Calculated properties

| Compound | Symmetry | System | Theory | Remark | Result |
|---|---|---|---|---|---|
| α-cristobalite SiO2(101) with a single-silanol surface concentration of 4.9 × 10¹⁴ cm⁻² | - | reaction O-WF5* + glycol → O-WF4(OCH2CH2OH)* + HF (co-reactant's ligand exchange; following O-H* + WF6 → O-WF5* + HF; the grafted W is bonded to one O of the surface), 1.63 nm² supercell | RPBE//r2SCAN+rVV10 | not checked against measurements | ΔE_ads of the pre-reaction complex (negative when bound) -0.43 eV; E(separated products) − E(separated reactants) 0.00 eV; overall reaction energy at the most favourable site found (isolated reactants → isolated products) -0.08 eV; ΔE (separated reactants → adsorbed products, before desorption) -0.21 eV; desorption energy of the gas-phase product 0.21 eV |
| a 6-layer stack of BN in Ab Bc Ca Ab Bc Ab stacking | - | sites lettered from the bottom, anions in capitals | r2SCAN+rVV10 | not checked against measurements | valence band edge Ev(K) relative to the vacuum above the top surface -5.720 eV; proportion of the valence-band-edge state localised in layer 1 from the bottom 100 %; proportion of the valence-band-edge state localised in layer 2 from the bottom 0.00 %; proportion of the valence-band-edge state localised in layer 3 from the bottom 0.00 %; proportion of the valence-band-edge state localised in layer 4 from the bottom 0.00 %; proportion of the valence-band-edge state localised in layer 5 from the bottom 0.00 % |
| Sn interface diffusion at the Cu(111) ∥ α-quartz SiO2(0001) CSL interface (O-terminated) | - | 4:1 surface unit cells, twist angle 0°, in-plane strain in SiO2 of 2.8% and 2.8% | GGA-PBEsol | the same calculation in r2SCAN missed its lab check; an idealized interface | vacancy-mediated migration barrier of substitutional Sn on Cu sites along [-101], as an Sn–vacancy pair 1.64 eV; vacancy-mediated migration barrier of substitutional Sn on Cu sites along [1-21], as an Sn–vacancy pair 1.64 eV; Sn interstitial(cy) migration barrier along [-101] 1.08 eV; Sn interstitial(cy) migration barrier along [1-21] 1.08 eV |
| a-InGaO (In:Ga = 1:2) | - | O atom (bonded to 1 In and 2 Ga; 3.93 Å from the defect) at an O vacancy holding one H (charge -1; as H on metal; the missing O was bonded to 2 In and 1 Ga; nearest metals In at 1.9 Å, In at 1.9 Å, Ga at 1.9 Å, In at 3.3 Å and Ga at 3.5 Å) | LAK on r2SCAN geometries | such values missed their lab check; a learned potential made the glass; metals trap two of the electrons, and in HSE06 such forms are almost never as stable as charge +1 | ¹⁷O quadrupole coupling C_Q (eQV_zz/h) 4.31 MHz |
| CHCHCH* fragmentation step giving C2H2* + CH* on an Co(0001) slab | - | - | harmonic transition-state theory on optB88-vdW//rev-vdW-DF2 | the same calculation in rev-vdW-DF2 missed its lab check on barriers; the saddle has no imaginary mode on a rigid slab; DFT didn't follow the whole path | log10(kf/s⁻¹) at 200 °C 5.9; log10(kf/s⁻¹) at 300 °C 7.2; log10(kf/s⁻¹) at 400 °C 8.1; log10 of the reverse rate coefficient in s⁻¹ per surface site at 300 °C, for unit coverages of the reacting species 4.1 |
| Hf0.5Zr0.5O2 + 6.25 at.% Ca (cation basis), orthorhombic Pbca, antipolar, with 3.12% of O sites empty to balance the dopant charge | - | in-plane cell vectors of the polar phase's (111) plane scaled by -2% biaxial strain, own orientation of lowest energy, one special quasi-random Hf15Zr15Ca2O62 cell | r2SCAN+rVV10 | - | cell volume divided by the number of cation sites 33.12 Å^3; average in-plane stress (positive = tensile, negative = compressive) -6.0 GPa |
| Ir_Si defect in the topmost plane of the Si-terminated (111) surface of NiSi2 | - | off-site relaxation of Ir | rev-vdW-DF2 | this method missed its lab check on pure metals | substitution energy of Ir for Si relative to bulk Ir and bulk Si 0.78 eV; energy change on moving the impurity to this site from an equivalent site 4.6 Å below the surface 0.88 eV |
| diamond cubic silicon | - | platinum–germanium defect pair (Pt_Si–Ge_Si), net magnetization 0 μB (q = +2), 1 μB (q = +1) | HSE | the pair isn't bound at some charges | E(+/2+) - E_VBM 0.08 eV; E_CBM - E(+/2+) 1.06 eV |
| reaction Al(EtCp)I2* → AlI2* + (EtCp)* on Al-terminated Ni2Al3(10-11) | - | - | harmonic transition-state theory on rev-vdW-DF2 | this method missed its lab check on barriers; an adsorbate's ring lies on the surface, and has nearly left its metal | log10(kf/s⁻¹) at 200 °C 6.7; log10(kf/s⁻¹) at 300 °C 7.7; log10(kf/s⁻¹) at 400 °C 8.4 |
| extra Na atom at an interstitial site near the amorphous Al2O3/amorphous InGaZnO4 interface | - | 1.6 Å into the amorphous InGaZnO4 from interface 1, bonded to 4 O at charge +1 | HSE | one site in one model | M_tot (spin) for charge state +1 0.00 μ_B; shortest bond length of the Na atom, to O, charge state +1 2.208 angstrom; IAO-based partial atomic charge on Na at total charge +1 0.83 e |
| HfO2 | Pca21 | Zr on Hf's site next to Zr on Hf's site, charge -1, spin 1/2, about C1 symmetry, nucleus: Hf with 7 O at 2.04 to 2.27 Å, 3.52 Å from the atom with the most spin | DD-PBE0 on HSE06 geometries | the electron may be partly the host's own | atomic spin population (Voronoi partitioning) 0.002 electrons |
| amorphous-phase InGaZnO4 | - | Zn atom (bonded to 4 O; 3.32 Å from the defect) at an O vacancy with one H 4.0 Å away (charge -1; as H on metal; the missing O was bonded to 1 In, 1 Ga and 1 Zn; the metals nearest to the vacant site are Ga at 1.4 Å, In at 1.7 Å, Zn at 2.2 Å, Zn at 3.3 Å and In at 3.5 Å) | LAK on r2SCAN geometries | such values missed their lab check; a learned potential made the glass; metals trap two of the electrons, and in HSE06 such forms are almost never as stable as charge +1; the sign means little, as η is near 1 | zinc-67 quadrupolar coupling C_Q -16.0 MHz |
| SiH2I2 + CH3CH2OH → SiHI2OCH2CH3 + H2 (gas-phase protonolysis) | - | - | transition-state theory with Eckart tunneling on ωB97M-V//ωB97X-D3(BJ) | this method missed its lab check on rates | log10 of the fraction of collisions leading to reaction at 100 °C (high-pressure limit) -20.4; log10 of the fraction of collisions leading to reaction at 200 °C (high-pressure limit) -17.5; log10 of the fraction of collisions leading to reaction at 300 °C (high-pressure limit) -15.5; log10 of the fraction of collisions leading to reaction at 400 °C (high-pressure limit) -14.0 |
| β-phase ZrF4(100) with a single added ZrF4 unit | - | added Zr atom (originally bonded to 6 F) carrying 4 Br (the surface has 4 F fewer), 1.54 nm² surface cell | r2SCAN+rVV10 | a state may be metastable | Bader charge of the Zr atom 2.37 e; sum of the Bader charges of the ligands -2.15 e; outward shift of the Zr atom 0.84 angstrom; bond length from the Zr atom to its nearest bonded surface atom 2.19 angstrom; CN of Zr to the surface (remaining bonds, excluding ligands) 2 |
| gaseous RhH(SiCl3)Cp | - | - | ωB97X-D3(BJ) | - | permanent dipole moment 3.34 D |
| 4H-silicon carbide | - | silicon–scandium defect pair (Si_C–Sc_Si), 4H polytype, charge 0, spin 1/2, on the quasi-cubic site of C and the quasi-cubic site of Si, about C3v symmetry, nucleus: C with 4 Si at 1.86 to 1.89 Å, 3.18 Å from the atom with the most spin, mean of 6 alike | PBEsol on HSE06 geometries | - | isotropic ¹³C hyperfine coupling constant -0.94 MHz; axial component b of the carbon-13 hyperfine tensor (A∥ = a + 2b) -0.24 MHz; atomic spin population (Voronoi partitioning) 0.001 electrons |
| SiH3SiHSiH3 on CoSi2(111) with Si termination and an Cl precoverage of 9.0 per nm² | - | surface cell area 1.12 nm² | r2SCAN+rVV10//rev-vdW-DF2 | the same calculation in rev-vdW-DF2 missed its lab check on clean surfaces; the layer rearranges into a higher form than its reference, and a lower one may exist; may include a further rebuilding of the surface | formation energy (reference species: SiH4(g), H2(g)) 0.81 eV |
| InAs (F-43m) with Hf on 3.12% of the In sites (5.6×10²⁰ cm⁻³) | - | periodic array of neutral dopants, at the undoped r2SCAN+rVV10 lattice, no spin-orbit coupling | TASK on r2SCAN geometries | not checked against measurements; dopant states pin the Fermi level, so the carrier count is an estimate | Hf d-band center (minority spin, in the conduction band) relative to the valence band maximum 2.36 eV; E_min − E_VBM of the minority-spin Hf d level in the conduction band 2.23 eV; top of the minority-spin Hf d-derived conduction-band states, measured from the valence band maximum 2.60 eV; filling fraction of the minority-spin Hf d level resonant with the conduction band 0.0 %; Hf weight of the minority-spin Hf d level in the CB 39 % |
| aluminum antimonide (AlSb) | F-43m, No. 216 | potassium on the aluminum site (K_Al) | HSE | - | ZPL energy for electron capture by the -1 charge state 0.80 eV; Franck–Condon relaxation energy on electron trapping by the -1 charge state 0.43 eV; average vibrational quantum for electron capture by a centre of charge -1 17 meV; classical electron capture barrier ΔEb (initial charge -1) 0.08 eV; luminescence band maximum for radiative capture of an electron by the defect with charge -1 0.37 eV; PL FWHM (300 K, electron capture, initial charge -1) 0.36 eV |
| zinc-blende aluminum arsenide | - | scandium on the aluminum site (Sc_Al), charge 0, atom: As with 3 Al at 2.44 to 2.45 Å and 1 Sc at 2.60 Å, 2.6 Å from the defect | r²SCAN | - | net Bader charge on As in the ground state -1.92 e; defect-induced change in the Bader charge on arsenic 0.07 e |
| amorphous 10:1:1 indium-gallium-zinc oxide | - | O atom (bonded to 3 In and 1 Ga; 2.85 Å from the defect) at interstitial H (charge -1; as a hydroxyl; nearest metals In at 2.5 Å, In at 2.7 Å, In at 2.8 Å, Ga at 2.8 Å and Ga at 2.9 Å) | LAK on r2SCAN geometries | such values missed their lab check; a learned potential made the glass; it may ionize in a larger cell; metals trap two of the electrons, and in HSE06 such forms are almost never as stable as charge +1 | ¹⁷O quadrupole coupling C_Q (eQV_zz/h) 4.44 MHz |
| gaseous Ir(O)H2 | - | name: dihydridooxoiridium | binary-encounter-Bethe (BEB) theory on G0W0 levels//ωB97X-D3(BJ) | not checked against measurements | electron-impact TICS at 10 eV 0.0479 Å²; electron-impact TICS at 12 eV 0.494 Å²; electron-impact TICS at 15 eV 1.43 Å²; electron-impact TICS at 20 eV 3.44 Å²; electron-impact TICS at 30 eV 6.01 Å²; electron-impact TICS at 50 eV 8.07 Å² |
| Si-F bond breaking on halogen-etched silicon with H2O as the attacking species (Si(SiH3)3-F cluster, aq.) | - | in neat water with 6 additional explicit waters, associative route | r2SCAN-D4/SMD//B3LYP-D4 | this method missed its lab check | ΔG(INT) vs. separated reactants (adduct, 25 °C) 51.9 kJ/mol |
| a-GaZnO (Ga:Zn = 5:1) | - | Ga atom (with a share of the trapped electrons; neighbours O at 1.88, 1.91 and 1.94 Å; nearest metal Ga at 2.76 Å; 1.49 Å from the defect) at an O vacancy with one H 2.4 Å away (charge -1; as H on metal; the missing O was bonded to 3 Ga; the metals nearest to the vacant site are Ga at 1.5 Å, Ga at 1.7 Å, Ga at 2.1 Å, Ga at 3.1 Å and Zn at 3.4 Å) | HSE06 ΔSCF on r2SCAN geometries | not checked against measurements; a learned potential made the glass; metals trap two of the electrons; without the cell's charged background, about 0.2 eV higher per unit of positive charge | core-electron binding energy shift ΔCEBE of Ga 2p from the Ga mean in the defect-free film -0.98 eV |
| cubic SiC (3C, F-43m) with 6.25% of the carbon atoms replaced by zinc (3.0×10²¹ cm⁻³) | - | non-SOC calculation, ordered array of neutral impurities, host at its undoped r2SCAN lattice constants | HSE06 on r2SCAN geometries | not checked against measurements | shift of the conduction band minimum on doping, referenced to the host atomic cores 0.150 eV; retained spectral weight at the conduction band minimum (CBM) 91 %; Zn character of the CBM 6.5 %; energy of the minority-spin conduction band edge relative to the majority-spin edge 0.080 eV |
| beryllium oxide (BeO) | P63mc, No. 186 | B4 structure, fully relaxed (pure) shear in the (0001)[1-100] system | RPBE | - | true shear stress at a shear strain of 21% 22.2 GPa; true shear stress at a shear strain of 24.5% 23.9 GPa; true shear stress at a shear strain of 28% 24.9 GPa; true shear stress at a shear strain of 29.1% 25.1 GPa; true shear stress at a shear strain of 29.8% 25.1 GPa; true shear stress at a shear strain of 30.6% 24.7 GPa |
| bare monoclinic ZrO2(001) | - | etch step HF(g) → F (on 1 Zr) + H (on 1 O), with the surface's Zr-O formed, and Zr-O parted (HF splitting its H-F bond, starting over Zr and O), 1.07 nm² cell | RPBE//r2SCAN+rVV10 | not checked against measurements; the surface is metastable, as it has a lower form | E(product) − E(separated reactants) -2.25 eV |
| hexagonal La2O3 | P-3m1 | Sc on La's site, charge 0, atom: O with 5 La at 2.51 to 2.75 Å and 1 Sc at 3.23 Å, 3.2 Å from the defect | r²SCAN | - | net Bader charge on O in the ground state -1.43 e; defect-induced change in the Bader charge on oxygen 0.01 e |
| a-InGaO (In:Ga = 3:1) | - | O atom (bonded to 3 In; 3.63 Å from the defect) at an O vacancy holding one H (charge +1; as H on metal; the missing O was bonded to 3 In and 1 Ga; nearest metals In at 2.1 Å, Ga at 2.2 Å, In at 2.2 Å, In at 2.5 Å and In at 3.4 Å) | r²SCAN | not checked against measurements; a learned potential made the glass; without the cell's charged background, about 0.2 eV higher per unit of positive charge; with the core hole its sign may differ | initial-state O 1s core-level shift (CLS) from the mean O binding energy in the defect-free film -0.33 eV; initial-state O 1s core-level binding energy shift relative to the same atom in the defect-free structure -0.01 eV |
| gas-phase reaction Pt(CH3)2(cod) + BCl3 → Pt(CH3)Cl(cod) + BCl2CH3 | - | cod: 1,5-cyclooctadiene | transition-state theory with Eckart tunneling on r2SCAN-D4//ωB97X-D3(BJ) | not checked against measurements; a far lower saddle may exist | base-10 logarithm of the limiting high-pressure rate constant k∞ in cm³ molecule⁻¹ s⁻¹ at 100 °C -19.5; base-10 logarithm of the limiting high-pressure rate constant k∞ in cm³ molecule⁻¹ s⁻¹ at 200 °C -18.7; base-10 logarithm of the limiting high-pressure rate constant k∞ in cm³ molecule⁻¹ s⁻¹ at 300 °C -18.2; base-10 logarithm of the limiting high-pressure rate constant k∞ in cm³ molecule⁻¹ s⁻¹ at 400 °C -17.9 |
| a-InGaO (In:Ga = 2:1) | - | O atom (bonded to 1 In and 3 Ga at 1.86 to 2.65 Å), no defects, quench #4 | LAK on r2SCAN geometries | such values missed their lab check; a learned potential made the glass | ¹⁷O quadrupole coupling C_Q (eQV_zz/h) 4.89 MHz |
| InN (P63mc) with C on 2.78% of the In sites (8.9×10²⁰ cm⁻³) | - | periodic array of neutral dopants, at the undoped r2SCAN lattice, site symmetry m, no spin-orbit coupling | LAK on r2SCAN geometries | not checked against measurements | rms electron–defect scattering matrix element of the dopant multiplied by supercell volume Ω, for q = 0.55 Å⁻¹ at 1.44 eV from the conduction band edge 42 eV Å³ |